Calculated properties

1. ordered Hf0.5Zr0.5O2 (space group Pc), defect pair of nitrogen incorporated on the oxygen sublattice and silicon incorporated on the hafnium sublattice, polar orthorhombic phase, Hf and Zr in alternate (001) planes, charge -1, at a 4-fold site of O, C1 symmetry, atom: the defect's N, with 1 Si, 2 Zr, 1 Hf and 6 O as neighbours: r²SCAN on-site force constant along the stiffest axis (all other atoms fixed) 39.5 eV/Å², second-largest eigenvalue of the single-atom Hessian (all other atoms frozen) 15.5 eV/Å², smallest eigenvalue of the on-site force-constant matrix with all other atoms held fixed 12.7 eV/Å²
2. 2H-WSe2, phosphorus incorporated on the selenium sublattice, 2H polytype, at the measured lattice, charge -1, C3v symmetry, atom: the defect's P, with 3 W as neighbours: r²SCAN on-site force constant along the stiffest axis (all other atoms fixed) 15.4 eV/Å², second-largest eigenvalue of the single-atom Hessian (all other atoms frozen) 12.3 eV/Å², smallest eigenvalue of the on-site force-constant matrix with all other atoms held fixed 12.0 eV/Å²
3. hexagonal La2O3 (space group P-3m1), defect pair of aluminum incorporated on the lanthanum sublattice and yttrium incorporated on the lanthanum sublattice, charge 0, C1 but nearly Cs symmetry, atom: the defect's Al, with 4 O as neighbours: r²SCAN on-site force constant along the stiffest axis (all other atoms fixed) 27.1 eV/Å², second-largest eigenvalue of the single-atom Hessian (all other atoms frozen) 23.8 eV/Å², smallest eigenvalue of the on-site force-constant matrix with all other atoms held fixed 20.5 eV/Å²
4. cubic Y2O3 (space group Ia-3), F on O's site next to Si on Y's site, charge +2, C1 symmetry, atom: the defect's F, with 3 Y and 2 O as neighbours: r²SCAN on-site force constant along the stiffest axis (all other atoms fixed) 12.0 eV/Å², second-largest eigenvalue of the single-atom Hessian (all other atoms frozen) 6.03 eV/Å², smallest eigenvalue of the on-site force-constant matrix with all other atoms held fixed 3.26 eV/Å²
5. corundum (Al2O3), defect pair of magnesium incorporated on the aluminum sublattice and nitrogen incorporated on the oxygen sublattice, charge +2, C1 symmetry, atom: the defect's Mg, with 5 O and 1 N as neighbours: r²SCAN on-site force constant along the stiffest axis (all other atoms fixed) 25.2 eV/Å², second-largest eigenvalue of the single-atom Hessian (all other atoms frozen) 13.3 eV/Å², smallest eigenvalue of the on-site force-constant matrix with all other atoms held fixed 12.7 eV/Å²
6. monoclinic HfO2, defect pair of silicon incorporated on the hafnium sublattice and tungsten incorporated on the hafnium sublattice, charge +1, C1 symmetry, atom: the defect's Si, with 4 O as neighbours: r²SCAN on-site force constant along the stiffest axis (all other atoms fixed) 41.2 eV/Å², second-largest eigenvalue of the single-atom Hessian (all other atoms frozen) 37.8 eV/Å², smallest eigenvalue of the on-site force-constant matrix with all other atoms held fixed 27.2 eV/Å²
7. wurtzite GaN (space group P63mc), Al on Ga's site next to B on Ga's site, charge +1, Cs symmetry, atom: the defect's Al, with 4 N as neighbours: r²SCAN (remark: further local modes may be missing) on-site force constant along the stiffest axis (all other atoms fixed) 23.4 eV/Å², second-largest eigenvalue of the single-atom Hessian (all other atoms frozen) 23.1 eV/Å², smallest eigenvalue of the on-site force-constant matrix with all other atoms held fixed 18.5 eV/Å²
8. monoclinic ZrO2 (space group P21/c), C on O's site next to La on Zr's site, charge +3, at a 3-fold site of O, C1 symmetry, atom: the defect's C, with 2 O and 2 Zr as neighbours: r²SCAN (remark: the structure may be metastable in r2SCAN) on-site force constant along the stiffest axis (all other atoms fixed) 49.5 eV/Å², second-largest eigenvalue of the single-atom Hessian (all other atoms frozen) 42.8 eV/Å², smallest eigenvalue of the on-site force-constant matrix with all other atoms held fixed 12.1 eV/Å²
9. tetragonal HfSiO4 (space group I41/amd), defect pair of nitrogen incorporated on the oxygen sublattice and phosphorus incorporated on the silicon sublattice, charge 0, Cs symmetry, atom: the defect's P, with 1 N and 3 O as neighbours: r²SCAN on-site force constant along the stiffest axis (all other atoms fixed) 70.8 eV/Å², second-largest eigenvalue of the single-atom Hessian (all other atoms frozen) 53.2 eV/Å², smallest eigenvalue of the on-site force-constant matrix with all other atoms held fixed 45.3 eV/Å²
10. AlAs, defect pair of carbon incorporated on the arsenic sublattice and tellurium incorporated on the arsenic sublattice, charge 0, Cs symmetry, atom: the defect's C, with 4 Al as neighbours: r²SCAN (remark: further local modes may be missing) on-site force constant along the stiffest axis (all other atoms fixed) 15.6 eV/Å², second-largest eigenvalue of the single-atom Hessian (all other atoms frozen) 14.1 eV/Å², smallest eigenvalue of the on-site force-constant matrix with all other atoms held fixed 13.8 eV/Å²
11. 4H-SiC (space group P63mc), defect pair of magnesium incorporated on the silicon sublattice and phosphorus incorporated on the carbon sublattice, 4H polytype, charge +2, C3v symmetry, atom: the defect's Mg, with 4 C and 1 P as neighbours: r²SCAN (remark: the ground state's spin is unsure) on-site force constant along the stiffest axis (all other atoms fixed) 12.8 eV/Å², second-largest eigenvalue of the single-atom Hessian (all other atoms frozen) 12.6 eV/Å², smallest eigenvalue of the on-site force-constant matrix with all other atoms held fixed 12.0 eV/Å²
12. InP, defect pair of magnesium incorporated on the indium sublattice and nitrogen incorporated on the phosphorus sublattice, charge -1, C3v symmetry, atom: the defect's Mg, with 1 N and 3 P as neighbours: r²SCAN on-site force constant along the stiffest axis (all other atoms fixed) 7.46 eV/Å², second-largest eigenvalue of the single-atom Hessian (all other atoms frozen) 5.34 eV/Å², smallest eigenvalue of the on-site force-constant matrix with all other atoms held fixed 5.27 eV/Å²
13. β-Ga2O3 (space group C2/m), sodium incorporated on the gallium sublattice, charge -2, at a 6-fold site of Ga, Cs symmetry, atom: the defect's Na, with 6 O as neighbours: r²SCAN on-site force constant along the stiffest axis (all other atoms fixed) 10.5 eV/Å², second-largest eigenvalue of the single-atom Hessian (all other atoms frozen) 9.24 eV/Å², smallest eigenvalue of the on-site force-constant matrix with all other atoms held fixed 5.84 eV/Å²
14. cubic Sc2O3, defect pair of nitrogen incorporated on the oxygen sublattice and nitrogen incorporated on the oxygen sublattice, charge +1, C2 symmetry, atom: one of the defect's two N, with 1 N and 3 Sc as neighbours: r²SCAN on-site force constant along the stiffest axis (all other atoms fixed) 34.4 eV/Å², second-largest eigenvalue of the single-atom Hessian (all other atoms frozen) 12.2 eV/Å², smallest eigenvalue of the on-site force-constant matrix with all other atoms held fixed 4.38 eV/Å²
15. GaAs, defect pair of beryllium incorporated on the gallium sublattice and a missing arsenic atom, charge +2, C3v symmetry, atom: the defect's Be, with 3 As as neighbours: r²SCAN on-site force constant along the stiffest axis (all other atoms fixed) 9.87 eV/Å², second-largest eigenvalue of the single-atom Hessian (all other atoms frozen) 9.86 eV/Å², smallest eigenvalue of the on-site force-constant matrix with all other atoms held fixed 3.08 eV/Å²
16. AlN, defect pair of calcium incorporated on the aluminum sublattice and silicon incorporated on the aluminum sublattice, charge +1, C1 symmetry, atom: the defect's Si, with 4 N as neighbours: r²SCAN on-site force constant along the stiffest axis (all other atoms fixed) 37.0 eV/Å², second-largest eigenvalue of the single-atom Hessian (all other atoms frozen) 30.3 eV/Å², smallest eigenvalue of the on-site force-constant matrix with all other atoms held fixed 28.6 eV/Å²